Relaxed structures from a DFT study of HNMe2 adsorbed on GaN(10-10), with one NH2 on each top Ga and one H on each top N

They can include metastable forms and reference structures, such as a clean host or a free molecule. Learned potentials proposed many of the starting structures, and made any amorphous part.

A slab (C2Ga48H43N61), relaxed in r2SCAN+rVV10 with the first 72 atoms held:
154
Lattice="10.8451 0 0 -4.9375 9.0948 0 0 0 35" pbc="T T F"
H 2.153 0.94 5
H 4.947 2.454 5.001
H 7.739 3.969 5
H -0.313 5.485 5.001
H 2.476 7.003 5
H 5.271 8.517 5.001
H 4.32 0.944 5.148
H 7.113 2.458 5.148
H -0.94 3.975 5.149
H 1.854 5.49 5.149
H 4.644 7.007 5.148
H -3.407 8.523 5.148
N 1.445 0.383 5.471
N 4.237 1.899 5.471
N 7.03 3.414 5.471
N -1.023 4.93 5.472
N 1.769 6.446 5.472
N 4.561 7.962 5.471
H 8.385 1.216 6.479
H 0.332 2.733 6.479
H 3.125 4.248 6.479
H 5.918 5.764 6.479
H -2.135 7.279 6.479
H 0.656 8.796 6.479
Ga 1.394 0.711 7.309
Ga 4.186 2.227 7.309
Ga 6.979 3.743 7.309
Ga -1.074 5.258 7.309
Ga 1.718 6.775 7.31
Ga 4.51 8.29 7.309
N 8.537 0.934 7.448
N 0.484 2.45 7.448
N 3.276 3.966 7.448
N 6.068 5.481 7.448
N -1.985 6.997 7.448
N 0.807 8.513 7.448
Ga 6.809 0.778 8.312
N 3.084 0.95 8.274
Ga -1.244 2.294 8.312
N 5.876 2.466 8.274
Ga 1.548 3.81 8.312
N 8.668 3.982 8.274
Ga 4.341 5.326 8.312
N 0.615 5.498 8.275
Ga -3.712 6.841 8.312
N 3.407 7.013 8.274
Ga -0.92 8.357 8.312
N 6.199 8.529 8.274
N 7.122 0.198 10.128
Ga 2.789 1.514 10.105
N -0.93 1.714 10.127
Ga 5.582 3.03 10.106
N 1.862 3.23 10.127
Ga 8.374 4.546 10.106
N 4.654 4.745 10.127
Ga 0.321 6.062 10.106
N -3.399 6.261 10.127
Ga 3.113 7.577 10.106
N -0.607 7.777 10.128
Ga 5.905 9.093 10.105
Ga 5.421 0.001 11.048
N 1.697 0.198 11.031
Ga 8.213 1.517 11.047
N 4.489 1.714 11.031
Ga 0.16 3.033 11.048
N 7.282 3.229 11.032
Ga 2.952 4.549 11.048
N -0.771 4.745 11.031
Ga 5.745 6.064 11.048
N 2.021 6.261 11.031
Ga -2.309 7.58 11.048
N 4.813 7.777 11.031
Ga 1.396 0.76 12.862
N 8.516 0.955 12.875
Ga 4.187 2.276 12.864
N 0.465 2.471 12.875
Ga 6.979 3.791 12.865
N 3.255 3.986 12.877
Ga -1.074 5.307 12.864
N 6.048 5.502 12.877
Ga 1.717 6.822 12.863
N -2.006 7.018 12.878
Ga 4.51 8.338 12.862
N 0.785 8.533 12.875
Ga 6.814 0.758 13.794
N 3.098 0.956 13.786
Ga -1.236 2.275 13.795
N 5.888 2.473 13.789
Ga 1.555 3.788 13.8
N -2.166 3.989 13.788
Ga 4.348 5.302 13.798
N 0.627 5.503 13.787
Ga 7.14 6.818 13.801
N 3.42 7.016 13.781
Ga -0.913 8.335 13.801
N -4.631 8.533 13.78
Ga -0.006 0.025 15.594
N 7.107 0.19 15.617
Ga 2.783 1.535 15.604
N 9.911 1.715 15.617
Ga 5.578 3.049 15.61
N 1.854 3.228 15.627
Ga -2.477 4.56 15.61
N 4.646 4.743 15.63
Ga 0.314 6.078 15.607
N 7.435 6.255 15.634
Ga 3.102 7.596 15.596
N -0.617 7.772 15.63
N 1.716 0.176 16.478
N 4.509 1.689 16.487
N 7.304 3.195 16.481
N -0.752 4.72 16.489
N 2.042 6.236 16.483
N 4.828 7.766 16.468
Ga 8.227 1.463 16.577
Ga 0.167 2.991 16.595
Ga 2.958 4.511 16.59
Ga 5.742 6.041 16.579
Ga -2.304 7.546 16.589
Ga 0.493 9.056 16.588
H 1.529 0.55 17.415
H 4.334 2.051 17.429
H -0.939 5.085 17.429
H 1.861 6.617 17.419
H 4.655 8.136 17.408
H 7.175 3.495 17.451
N 8.56 0.852 18.326
N 0.491 2.321 18.328
N 3.272 3.867 18.341
N -2.021 6.9 18.342
N 0.807 8.388 18.325
N 5.972 5.498 18.38
H 7.877 0.144 18.589
H -0.265 1.684 18.585
H 2.585 3.151 18.574
H 5.274 4.785 18.595
H -2.804 6.3 18.599
H 0.077 7.734 18.598
H 8.427 1.638 18.963
H 0.5 3.039 19.044
H 5.797 6.26 19.03
H -1.993 7.632 19.046
H 5.79 0 19.052
H 3.186 4.579 19.06
H 7.375 4.353 19.442
H 5.917 2.636 19.943
N 7.803 3.534 19.877
H -1.261 4.583 20.164
C 6.769 2.817 20.604
C -1.936 3.937 20.728
H 7.15 1.848 20.942
H -1.376 3.055 21.056
H 6.403 3.358 21.492
H -2.257 4.481 21.631

A slab (C2Ga48H43N61), relaxed in r2SCAN+rVV10 with the first 72 atoms held:
154
Lattice="10.8451 0 0 -4.9375 9.0948 0 0 0 35" pbc="T T F"
H 2.153 0.94 5
H 4.947 2.454 5.001
H 7.739 3.969 5
H -0.313 5.485 5.001
H 2.476 7.003 5
H 5.271 8.517 5.001
H 4.32 0.944 5.148
H 7.113 2.458 5.148
H -0.94 3.975 5.149
H 1.854 5.49 5.149
H 4.644 7.007 5.148
H -3.407 8.523 5.148
N 1.445 0.383 5.471
N 4.237 1.899 5.471
N 7.03 3.414 5.471
N -1.023 4.93 5.472
N 1.769 6.446 5.472
N 4.561 7.962 5.471
H 8.385 1.216 6.479
H 0.332 2.733 6.479
H 3.125 4.248 6.479
H 5.918 5.764 6.479
H -2.135 7.279 6.479
H 0.656 8.796 6.479
Ga 1.394 0.711 7.309
Ga 4.186 2.227 7.309
Ga 6.979 3.743 7.309
Ga -1.074 5.258 7.309
Ga 1.718 6.775 7.31
Ga 4.51 8.29 7.309
N 8.537 0.934 7.448
N 0.484 2.45 7.448
N 3.276 3.966 7.448
N 6.068 5.481 7.448
N -1.985 6.997 7.448
N 0.807 8.513 7.448
Ga 6.809 0.778 8.312
N 3.084 0.95 8.274
Ga -1.244 2.294 8.312
N 5.876 2.466 8.274
Ga 1.548 3.81 8.312
N 8.668 3.982 8.274
Ga 4.341 5.326 8.312
N 0.615 5.498 8.275
Ga -3.712 6.841 8.312
N 3.407 7.013 8.274
Ga -0.92 8.357 8.312
N 6.199 8.529 8.274
N 7.122 0.198 10.128
Ga 2.789 1.514 10.105
N -0.93 1.714 10.127
Ga 5.582 3.03 10.106
N 1.862 3.23 10.127
Ga 8.374 4.546 10.106
N 4.654 4.745 10.127
Ga 0.321 6.062 10.106
N -3.399 6.261 10.127
Ga 3.113 7.577 10.106
N -0.607 7.777 10.128
Ga 5.905 9.093 10.105
Ga 5.421 0.001 11.048
N 1.697 0.198 11.031
Ga 8.213 1.517 11.047
N 4.489 1.714 11.031
Ga 0.16 3.033 11.048
N 7.282 3.229 11.032
Ga 2.952 4.549 11.048
N -0.771 4.745 11.031
Ga 5.745 6.064 11.048
N 2.021 6.261 11.031
Ga -2.309 7.58 11.048
N 4.813 7.777 11.031
Ga 1.395 0.76 12.864
N 8.516 0.954 12.876
Ga 4.186 2.275 12.863
N 0.463 2.47 12.877
Ga 6.978 3.791 12.863
N 3.256 3.986 12.877
Ga -1.074 5.307 12.863
N 6.048 5.502 12.877
Ga 1.719 6.823 12.863
N -2.006 7.018 12.877
Ga 4.511 8.339 12.863
N 0.786 8.534 12.877
Ga 6.816 0.756 13.799
N 3.096 0.956 13.787
Ga 9.608 2.271 13.798
N 5.888 2.471 13.785
Ga 1.555 3.788 13.799
N -2.165 3.986 13.783
Ga 4.348 5.304 13.799
N 0.629 5.503 13.782
Ga 7.14 6.82 13.8
N 3.421 7.019 13.785
Ga -0.915 8.336 13.8
N -4.633 8.535 13.786
Ga -0.007 0.016 15.605
N 7.113 0.196 15.628
Ga 2.784 1.532 15.606
N 9.906 1.708 15.626
Ga 5.577 3.049 15.604
N 1.852 3.224 15.627
Ga -2.478 4.567 15.6
N 4.643 4.741 15.628
Ga 0.313 6.085 15.599
N 7.435 6.259 15.627
Ga 3.107 7.598 15.603
N -0.618 7.777 15.626
N 1.719 0.171 16.491
N 4.51 1.691 16.487
N 7.303 3.205 16.482
N -0.751 4.723 16.471
N 2.039 6.239 16.479
N 4.833 7.752 16.485
Ga 8.22 1.479 16.589
Ga 0.161 3.001 16.581
Ga 2.955 4.513 16.585
Ga 5.751 6.024 16.589
Ga -2.297 7.534 16.605
Ga 0.49 9.056 16.59
H 1.533 0.548 17.425
H 4.333 2.063 17.426
H 7.119 3.582 17.419
H -0.932 5.106 17.407
H 1.858 6.608 17.419
H 4.654 8.12 17.425
N 8.531 0.827 18.337
N 0.452 2.37 18.335
N 3.247 3.871 18.338
N 6.053 5.352 18.326
N -1.971 6.818 18.313
N 0.804 8.397 18.331
H -2.677 6.117 18.528
H 7.822 0.136 18.58
H -0.26 1.684 18.581
H 2.512 3.209 18.584
H 5.314 4.703 18.591
H 0.079 7.729 18.589
H 5.726 0.021 19.047
H 0.405 3.094 19.044
H 3.222 4.596 19.048
H 8.488 1.542 19.055
H 6.096 6.06 19.051
H -1.972 7.46 19.107
H 2.954 0.995 19.252
H -4.129 8.654 19.474
C 3.01 0.922 20.341
C -3.925 8.669 20.548
H 4.059 0.98 20.632
H 2.48 1.798 20.747
N -2.489 8.746 20.768
H 0.454 0.423 20.972
H 6.532 7.744 20.979
H -2.288 8.596 21.749

A slab (C2Ga48H43N61), relaxed in r2SCAN+rVV10 with the first 72 atoms held:
154
Lattice="10.8451 0 0 -4.9375 9.0948 0 0 0 35" pbc="T T F"
H 2.153 0.94 5
H 4.947 2.454 5.001
H 7.739 3.969 5
H -0.313 5.485 5.001
H 2.476 7.003 5
H 5.271 8.517 5.001
H 4.32 0.944 5.148
H 7.113 2.458 5.148
H -0.94 3.975 5.149
H 1.854 5.49 5.149
H 4.644 7.007 5.148
H -3.407 8.523 5.148
N 1.445 0.383 5.471
N 4.237 1.899 5.471
N 7.03 3.414 5.471
N -1.023 4.93 5.472
N 1.769 6.446 5.472
N 4.561 7.962 5.471
H 8.385 1.216 6.479
H 0.332 2.733 6.479
H 3.125 4.248 6.479
H 5.918 5.764 6.479
H -2.135 7.279 6.479
H 0.656 8.796 6.479
Ga 1.394 0.711 7.309
Ga 4.186 2.227 7.309
Ga 6.979 3.743 7.309
Ga -1.074 5.258 7.309
Ga 1.718 6.775 7.31
Ga 4.51 8.29 7.309
N 8.537 0.934 7.448
N 0.484 2.45 7.448
N 3.276 3.966 7.448
N 6.068 5.481 7.448
N -1.985 6.997 7.448
N 0.807 8.513 7.448
Ga 6.809 0.778 8.312
N 3.084 0.95 8.274
Ga -1.244 2.294 8.312
N 5.876 2.466 8.274
Ga 1.548 3.81 8.312
N 8.668 3.982 8.274
Ga 4.341 5.326 8.312
N 0.615 5.498 8.275
Ga -3.712 6.841 8.312
N 3.407 7.013 8.274
Ga -0.92 8.357 8.312
N 6.199 8.529 8.274
N 7.122 0.198 10.128
Ga 2.789 1.514 10.105
N -0.93 1.714 10.127
Ga 5.582 3.03 10.106
N 1.862 3.23 10.127
Ga 8.374 4.546 10.106
N 4.654 4.745 10.127
Ga 0.321 6.062 10.106
N -3.399 6.261 10.127
Ga 3.113 7.577 10.106
N -0.607 7.777 10.128
Ga 5.905 9.093 10.105
Ga 5.421 0.001 11.048
N 1.697 0.198 11.031
Ga 8.213 1.517 11.047
N 4.489 1.714 11.031
Ga 0.16 3.033 11.048
N 7.282 3.229 11.032
Ga 2.952 4.549 11.048
N -0.771 4.745 11.031
Ga 5.745 6.064 11.048
N 2.021 6.261 11.031
Ga -2.309 7.58 11.048
N 4.813 7.777 11.031
Ga 1.395 0.759 12.862
N 8.515 0.955 12.876
Ga 4.188 2.276 12.862
N 0.463 2.471 12.877
Ga 6.979 3.791 12.864
N 3.256 3.987 12.876
Ga -1.074 5.307 12.864
N 6.048 5.501 12.876
Ga 1.718 6.822 12.864
N -2.005 7.018 12.877
Ga 4.509 8.338 12.862
N 0.787 8.533 12.877
Ga 6.816 0.756 13.8
N 3.098 0.955 13.781
Ga 9.607 2.272 13.798
N 5.889 2.472 13.786
Ga 1.555 3.789 13.798
N -2.164 3.988 13.787
Ga 4.348 5.304 13.799
N 0.627 5.503 13.789
Ga 7.139 6.818 13.798
N 3.419 7.019 13.786
Ga -0.913 8.334 13.8
N 6.211 8.533 13.781
Ga -0.011 0.019 15.597
N 7.111 0.193 15.629
Ga 2.784 1.537 15.597
N 9.901 1.71 15.624
Ga 5.575 3.05 15.604
N 1.853 3.23 15.625
Ga -2.477 4.563 15.607
N 4.645 4.744 15.627
Ga 0.317 6.078 15.609
N 7.437 6.255 15.626
Ga 3.106 7.596 15.606
N -0.616 7.769 15.629
N 1.716 0.177 16.465
N 4.509 1.69 16.479
N 7.301 3.206 16.486
N -0.75 4.716 16.493
N 2.042 6.236 16.49
N 4.834 7.754 16.482
Ga 8.217 1.478 16.59
Ga 0.172 2.983 16.59
Ga 2.961 4.509 16.591
Ga 5.75 6.027 16.59
Ga -2.309 7.55 16.578
Ga 0.488 9.058 16.591
H 1.534 0.557 17.402
H 4.33 2.059 17.418
H 7.125 3.572 17.428
H -0.925 5.07 17.438
H 1.859 6.608 17.428
H 4.656 8.126 17.421
N 8.528 0.827 18.334
N 0.504 2.257 18.3
N 3.288 3.844 18.327
N 6.061 5.382 18.336
N 0.783 8.403 18.335
N -2.05 6.979 18.363
H -0.233 1.596 18.541
H 7.817 0.147 18.594
H 2.581 3.156 18.58
H 5.365 4.68 18.58
H -2.743 6.265 18.587
H 0.033 7.759 18.589
H 0.52 2.94 19.049
H -2.213 7.742 19.017
H 5.729 0.026 19.052
H 8.522 1.54 19.056
H 3.263 4.552 19.054
H 6.008 6.094 19.058
H 0.622 5.14 19.247
H -1.655 4.069 19.453
C 0.59 5.273 20.346
C -1.589 4.265 20.541
H -1.168 6.226 20.456
H 1.175 6.162 20.585
H 1.084 4.409 20.801
H 8.243 4.425 20.912
N -0.752 5.402 20.878
H -1.19 3.365 21.016

A slab (C2Ga48H43N61), relaxed in r2SCAN+rVV10 with the first 72 atoms held:
154
Lattice="10.8451 0 0 -4.9375 9.0948 0 0 0 35" pbc="T T F"
H 2.153 0.94 5
H 4.947 2.454 5.001
H 7.739 3.969 5
H -0.313 5.485 5.001
H 2.476 7.003 5
H 5.271 8.517 5.001
H 4.32 0.944 5.148
H 7.113 2.458 5.148
H -0.94 3.975 5.149
H 1.854 5.49 5.149
H 4.644 7.007 5.148
H -3.407 8.523 5.148
N 1.445 0.383 5.471
N 4.237 1.899 5.471
N 7.03 3.414 5.471
N -1.023 4.93 5.472
N 1.769 6.446 5.472
N 4.561 7.962 5.471
H 8.385 1.216 6.479
H 0.332 2.733 6.479
H 3.125 4.248 6.479
H 5.918 5.764 6.479
H -2.135 7.279 6.479
H 0.656 8.796 6.479
Ga 1.394 0.711 7.309
Ga 4.186 2.227 7.309
Ga 6.979 3.743 7.309
Ga -1.074 5.258 7.309
Ga 1.718 6.775 7.31
Ga 4.51 8.29 7.309
N 8.537 0.934 7.448
N 0.484 2.45 7.448
N 3.276 3.966 7.448
N 6.068 5.481 7.448
N -1.985 6.997 7.448
N 0.807 8.513 7.448
Ga 6.809 0.778 8.312
N 3.084 0.95 8.274
Ga -1.244 2.294 8.312
N 5.876 2.466 8.274
Ga 1.548 3.81 8.312
N 8.668 3.982 8.274
Ga 4.341 5.326 8.312
N 0.615 5.498 8.275
Ga -3.712 6.841 8.312
N 3.407 7.013 8.274
Ga -0.92 8.357 8.312
N 6.199 8.529 8.274
N 7.122 0.198 10.128
Ga 2.789 1.514 10.105
N -0.93 1.714 10.127
Ga 5.582 3.03 10.106
N 1.862 3.23 10.127
Ga 8.374 4.546 10.106
N 4.654 4.745 10.127
Ga 0.321 6.062 10.106
N -3.399 6.261 10.127
Ga 3.113 7.577 10.106
N -0.607 7.777 10.128
Ga 5.905 9.093 10.105
Ga 5.421 0.001 11.048
N 1.697 0.198 11.031
Ga 8.213 1.517 11.047
N 4.489 1.714 11.031
Ga 0.16 3.033 11.048
N 7.282 3.229 11.032
Ga 2.952 4.549 11.048
N -0.771 4.745 11.031
Ga 5.745 6.064 11.048
N 2.021 6.261 11.031
Ga -2.309 7.58 11.048
N 4.813 7.777 11.031
Ga 1.395 0.759 12.863
N 8.516 0.955 12.876
Ga 4.187 2.275 12.863
N 0.463 2.471 12.876
Ga 6.979 3.79 12.864
N 3.256 3.986 12.876
Ga -1.074 5.307 12.863
N 6.047 5.502 12.876
Ga 1.718 6.822 12.864
N -2.005 7.018 12.877
Ga 4.51 8.338 12.863
N 0.787 8.534 12.877
Ga 6.816 0.756 13.8
N 3.097 0.955 13.785
Ga 9.608 2.272 13.798
N 5.889 2.471 13.786
Ga 1.556 3.788 13.799
N -2.164 3.987 13.785
Ga 4.348 5.304 13.799
N 0.628 5.503 13.786
Ga 7.139 6.819 13.797
N 3.42 7.019 13.786
Ga -0.913 8.335 13.799
N -4.633 8.534 13.784
Ga -0.01 0.018 15.602
N 7.113 0.194 15.629
Ga 2.784 1.534 15.603
N 9.903 1.71 15.626
Ga 5.575 3.05 15.605
N 1.853 3.227 15.625
Ga -2.478 4.565 15.602
N 4.645 4.743 15.626
Ga 0.316 6.08 15.605
N 7.435 6.257 15.624
Ga 3.107 7.596 15.605
N -0.616 7.773 15.628
N 1.717 0.175 16.479
N 4.51 1.689 16.483
N 7.302 3.206 16.484
N -0.751 4.718 16.482
N 2.041 6.236 16.486
N 4.833 7.754 16.483
Ga 8.219 1.478 16.591
Ga 0.168 2.991 16.588
Ga 2.959 4.509 16.591
Ga 5.749 6.027 16.589
Ga -2.305 7.545 16.58
Ga 0.49 9.058 16.591
H 1.537 0.547 17.418
H 4.331 2.061 17.422
H 7.126 3.573 17.426
H -0.935 5.082 17.422
H 1.86 6.608 17.425
H 4.655 8.125 17.423
N 8.531 0.828 18.333
N 0.488 2.323 18.32
N 3.285 3.848 18.327
N 6.06 5.383 18.337
N -2.022 6.881 18.325
N 0.793 8.398 18.334
H 7.823 0.143 18.592
H -0.235 1.657 18.586
H 2.578 3.16 18.582
H 5.363 4.682 18.581
H -2.755 6.208 18.553
H 0.054 7.748 18.593
H 0.507 3.028 19.05
H 5.741 0.015 19.058
H 8.518 1.539 19.058
H 3.261 4.556 19.054
H 6.006 6.097 19.058
H -2.049 7.583 19.058
H -0.675 5.899 19.76
H 1.267 4.437 20.538
H -1.053 3.563 20.643
H 1.495 6.203 20.565
N -0.505 5.639 20.728
H -2.385 4.734 20.783
C 0.898 5.385 20.973
C -1.358 4.527 21.092
H 1.085 5.333 22.049
H -1.353 4.393 22.177
